Simulation summary

- Al$_2$O$_3$ on (0001)-oriented SiC (4H polytype), O atom (bonded to 4 Al at 1.86 to 2.18 Å; 4.3 Å from the defect's centre; 3.1 Å into the amorphous Al2O3 from the interface at the Si face (0001) of 4H-SiC) at an O vacancy (charge 0; 5.3 Å into the amorphous Al2O3 from the interface at the C face (000-1) of 4H-SiC) in a stack: DFT-HSE06 (remark: one small model of the interface) intrinsic-atomic-orbital (IAO) charge of O (ground state) -0.86 e
- a-SiO$_2$/a-InGaZnO$_4$ stack (model 2), O atom (bonded to 2 Si at 1.60 to 1.62 Å with an angle of 131°; 2.3 Å from the defect's centre; 3.8 Å into the amorphous SiO2 from the interface) at an O vacancy with added 2 F (charge 0; 5.3 Å into the amorphous SiO2 from the interface) in a stack: DFT-HSE06 (remark: one small model of the interface) intrinsic-atomic-orbital (IAO) charge of O (ground state) -0.92 e
- amorphous HfO$_2$/amorphous Al$_2$O$_3$ heterostructure, O atom (bonded to 3 Al at 1.77 to 1.83 Å; 2.3 Å from the defect's centre; 3.7 Å into the amorphous Al2O3 from the interface) at an O vacancy (charge 0; 3.1 Å into the amorphous Al2O3 from the interface) in a stack: DFT-HSE06 (remark: one small model of the interface) intrinsic-atomic-orbital (IAO) charge of O (ground state) -0.91 e
- amorphous Hf$_{0.5}$Zr$_{0.5}$O$_2$/amorphous SiO$_2$ heterostructure, O atom (bonded to 2 Si at 1.70 to 1.73 Å and 1 Zr at 2.27 Å; 3.7 Å from the defect's centre; 0.1 Å into the amorphous Hf0.5Zr0.5O2 from the interface) at an O vacancy (charge +2; 3.1 Å into the amorphous SiO2 from the interface) in a stack: DFT-HSE06 (remark: one small model of the interface; includes a wider rearrangement of the stack) intrinsic-atomic-orbital (IAO) charge of O (ground state) -0.89 e